DFT results

Heusler Fe2TiSi, (110) surface, no spin
functional: DFT (r2SCAN)
specific surface energy: 3.03 J/m^2

Y2Pt3Cu (P6_3/mmc), (11-22) surface
functional: DFT (r2SCAN)
specific surface energy: 1.55 J/m^2

Pd2Se (Pnma), (100) surface
functional: DFT (r2SCAN)
specific surface energy: 0.55 J/m^2

ThCr2Si2-type YIr2Si2, (001) surface
functional: DFT (PBEsol)
specific surface energy: 1.77 J/m^2

Cu2HgIn2S5 (Cm), (20-1) surface
functional: r2SCAN+rVV10
specific surface energy: 0.59 J/m^2

TlCu7Ga8O16 (P1), (010) surface
functional: DFT (r2SCAN)
remark: may be polar
specific surface energy: 0.73 J/m^2

LaNi3Cu2 (P6/mmm), (21-30) surface, no spin
functional: DFT (PBEsol)
specific surface energy: 1.85 J/m^2

CuPt5S8 (F-43m), (111) surface, another cut
functional: DFT (PBEsol)
specific surface energy: 0.70 J/m^2

Ba(O2)2 (barium superoxide) (C2/c), (100) surface
functional: DFT (r2SCAN)
specific surface energy: 0.25 J/m^2

Ca3Ag3In8 (Immm), (011) surface
functional: DFT (r2SCAN)
specific surface energy: 0.72 J/m^2

Mg3AuGa3 (C2/m), (20-1) surface
functional: DFT (r2SCAN)
specific surface energy: 0.85 J/m^2

RbAu3Ga2 (Pnma), (011) surface
functional: DFT (r2SCAN)
specific surface energy: 0.59 J/m^2

Y2CuIn8 (P4/mmm), (100) surface
functional: DFT (r2SCAN)
specific surface energy: 0.78 J/m^2

Nb4WSi3 (I4/mcm), (114) surface
functional: DFT (r2SCAN)
specific surface energy: 2.48 J/m^2

Cu2CdSiTeSe3 (Cm), (11-2) surface
functional: DFT (r2SCAN)
specific surface energy: 0.41 J/m^2

Y2MgGe2 (P4/mbm), (211) surface
functional: DFT (PBEsol)
specific surface energy: 1.31 J/m^2

Pd5Te (C2/m), (110) surface
functional: DFT (r2SCAN)
specific surface energy: 1.10 J/m^2

Pd6Se (Pnma), (010) surface
functional: DFT (r2SCAN)
specific surface energy: 0.97 J/m^2

Ga16MoSi15O48 (P312), (11-1) surface
functional: DFT (r2SCAN)
specific surface energy: 1.14 J/m^2

Ti3CuO (Cmcm), (131) surface
functional: r2SCAN+rVV10
specific surface energy: 2.33 J/m^2

LaZnGa (P63/mmc), (10-13) surface
functional: DFT (r2SCAN)
specific surface energy: 1.03 J/m^2

K2HgO2 (I4/mmm), (110) surface
functional: DFT (r2SCAN)
specific surface energy: 0.23 J/m^2

NbTe5 (Cmcm), (021) surface
functional: DFT (r2SCAN)
specific surface energy: 0.15 J/m^2

Cu2ZnSnTe3Se (P1), (112) surface
functional: r2SCAN+rVV10
specific surface energy: 0.51 J/m^2